## cubic CdS(110)/InAs(110) stack, lattice match 2
HSE06 results
remark: this method missed its lab check
valence-band edge of the film above that of the substrate: -1.45 eV
conduction-band edge of the film above that of the substrate: 0.37 eV

## La2SiO5(010)/PtO2(110) stack
r2SCAN+rVV10 with HSE06 band edges results
valence-band edge of the film above that of the substrate: -0.71 eV
conduction-band edge of the film above that of the substrate: 3.42 eV

## TeO3(11-20)/BaO2(110) stack
r2SCAN+rVV10 with HSE06 band edges results
valence-band edge of the film above that of the substrate: -0.82 eV
conduction-band edge of the film above that of the substrate: -1.53 eV

## monoclinic HfZrO4(001) [ferroelectric hafnia (100)]/Ba2ZnBi2(010) stack
r2SCAN+rVV10 with HSE06 band edges results
valence-band edge of the film above that of the substrate: -4.94 eV
conduction-band edge of the film above that of the substrate: 0.75 eV